First-principles data

When the band of the bend of SiH bonded to three Si (4 modes per cell) beside the reacting site before the step BH3(g) → BH2* + H* (at two bonded surface atoms (bare Si and bare Si)) on otherwise H-terminated Si(110) (cell covering 1.3 square nanometres) is calculated with r²SCAN+rVV10, the lower end of the band's harmonic frequency range is 616 cm^-1 and the upper end of the band's harmonic frequency range is 641 cm^-1.
When an iridium dopant on a titanium site (IrTi) in rutile TiO₂ (charge +3, spin 1, about D2h symmetry, nucleus: O with 3 Ti at 1.94 to 2.00 Å, 4.56 Å from the atom with the most spin, mean of 8 alike) is calculated with PBEsol on HSE06 geometries (remark: the ground state is unsure), the ¹⁷O isotropic hyperfine coupling constant is -0.18 MHz, the uniaxial hyperfine constant b of the oxygen-17 nucleus (A∥ = a + 2b) is -0.44 MHz and the integrated spin magnetization in the atom's Voronoi volume is 0.005 electrons.
We ran LC-ωPBE-D3(BJ)/SMD//B3LYP-D4 on aqueous-phase Ge-O bond scission by HF in the SiGe oxide model cluster Ge(OH)₃-OSiH₃ (with 1 more explicit water and 1 M etchant, adduct-forming associative path) (remark: this method missed its lab check; a structure keeps a stray imaginary mode) and found that its relative Gibbs energy of intermediate 1 (adduct, 25 °C, separated reactants = 0) is 11.7 kJ mol⁻¹.
We ran r²SCAN with HSE06 band edges on a tantalum interstitial (Taᵢ) in wurtzite BeO (space group P6₃mc, #186) (dopant-favourable growth limit, μ_Ta − μ_Ta(elemental) = 0 eV) (remark: a lower state may be missing; not converged with the cell's size; an unsure finite-size correction; not checked against measurements) and found that its formation energy E_f of the defect with charge -3 for a Fermi level at the top of the valence band is 39.47 eV, its formation energy E_f of the defect with charge -4 for a Fermi level at the top of the valence band is 48.81 eV and its formation energy E_f of the defect with charge -5 for a Fermi level at the top of the valence band is 58.08 eV.
When Ir migration by the vacancy mechanism in NiSi2 (space group Fm-3m) (on Ni's site, paired with a vacancy of Ni) is calculated with optB86b-vdW on r²SCAN geometries (remark: not checked against measurements), the binding energy of the solute–vacancy pair (positive values mean binding) is 0.00 eV.
We ran LC-ωPBE-D3(BJ)/SMD//B3LYP-D4 with no outer waters on the aqueous conversion of [Cd(C2O4)2(H2O)2]²⁻ (distorted octahedral, singlet, ligand bound by 4 carboxyl O) to [Cd(C2O4)2(H2O)3]²⁻ (octahedral, singlet, ligand bound by 3 carboxyl O) (balanced by liquid water; ligand, in any protonation state: oxalate) (remark: not checked against measurements) and found that its change in standard Gibbs free energy at 25 °C is 30.6 kJ mol⁻¹.
We ran rev-vdW-DF2 on Ru(cymene)(chd) adsorbed on Ru(0001) precovered with 5.0 O per nm² (1.59 nm² cell, chd: 1,3-cyclohexadiene, cymene: p-cymene) and found that its shortest interfacial C–Ru bond, adsorbate C to surface Ru is 2.41 Å, its shortest interfacial H–Ru bond, adsorbate H to surface Ru is 1.98 Å, its maximum Ru–C bond distance in the adsorbate is 2.25 Å, its r_max(C–C), adsorbate-internal bonds is 1.54 Å and its r(C–H) within the adsorbate is 1.15 Å.
We ran r²SCAN on an O vacancy holding one H (charge 0; with one electron trapped on metals) in amorphous mixed oxide of indium, gallium and zinc in the atomic proportions 5:1:6 (remark: not checked against measurements; a learned potential made the glass; such forms are almost never the stable ones; most sites may ionize in a larger cell; some sites aren't minima in HSE06; some sites have a separate and much higher structure than the next lower charge's) and found that its σ of the entire EPR pattern (In, Ga and H hfs), avg. of 14 sites is 278.0 mT, its lowest root-mean-square width of the overall ESR hyperfine envelope from In, Ga and H nuclei among 14 sites is 24.2 mT, its square root of the second central moment of the full In, Ga and H EPR hyperfine pattern, maximum over 14 sites is 738.2 mT and its site-to-site scatter (1σ, 14 sites) in the standard deviation of the entire EPR pattern arising from In, Ga and H hyperfine interactions is 208.9 mT.
We ran rev-vdW-DF2 on the saddle point for F migration into the W(110) surface (the least strongly bound of 10.5 F/nm² adsorbed atoms (6 per cell), the others staying on the surface, on the path between its preferred site in the top 2.15 Å and its preferred site 2.15 to 4.3 Å below the surface) (remark: the saddle leads to a state with another adatom moved) and found that its maximum displacement of a substrate atom due to all F atoms in the supercell is 0.67 Å and its host-lattice strain energy per cell due to all F atoms is 4.20 eV.
When C diffusion along the Σ9 (114)[1-10] symmetric tilt grain boundary in fcc Cu is calculated with GGA-PBEsol (remark: the same calculation in r2SCAN missed its lab check), the activation enthalpy of diffusion in the [1-10] direction, including any defect formation enthalpy is 0.82 eV, the activation enthalpy of diffusion in the [22-1] direction, including any defect formation enthalpy is 1.48 eV, the change in diffusion activation energy from bulk to boundary (direction of lowest activation energy) is -0.38 eV and the minimum Qgb plus segregation energy, relative to lattice diffusion is -0.95 eV.
We ran HSE06//r²SCAN+rVV10 on initially clean rutile SnO₂(110) with 1.6 adsorbed HBr molecules per nm² (simulation cell with a 1.29 nm² cross-section parallel to the surface) (remark: sensitive to the slab's thickness) and found that its modification-induced vacuum level shift, measured against the potential deep inside the slab is -0.12 eV.
We ran r²SCAN+rVV10 on the removal of one surface atom as H2O(g) on Y₂O₃(111) (bixbyite phase, hydroxylated, 3.1 μ-OH/nm²) + 1.0 adsorbed HF/nm² (simulation cell with a 1.94 nm² cross-section parallel to the surface) (remark: not checked against measurements; a rebuilt layer, which a real surface needn't reach; an upper bound) and found that its E_removal (easiest site found, any ligands from the surface) is 1.96 eV.